Simulation summary

DFT (PBEsol) run on β-silicon nitride, +1% biaxial strain in the (10-10) plane finished: m_e* = 0.50 m0 [expt.: Si3N4 (amorphous): electron mass 0.5 m_e (film, approximate value)]
DFT (PBEsol) run on BaPbTi2O6 (Amm2), +0.75% biaxial strain in the (001) plane finished: m_e* = 0.77 m0